compound  symmetry  system  functional  remark  result
AlIn5P4Sb2  Pm, monoclinic  -  DFT (LDA)  doubtful: it includes the strain energy of another functional's geometry  ΔE_f -0.2 eV atom⁻¹
TaNb3Co8  P3m1  -  DFT-r2SCAN  -  N(E) within ~0.4 eV of E_F 1.156 states/eV per atom; spin polarization ratio near the Fermi energy -18.76 %; maximum local spin moment 1.794 μB
strontium dioxide (0 1 0)  C2/c, monoclinic  film thickness 7.6 Å  DFT-HSE06  -  E_vac − E_VBM 4.6 eV
CuNb2Si2  Immm, orthorhombic  -  WC  -  N(E) within ~0.2 eV of E_F 0.456 states/eV per atom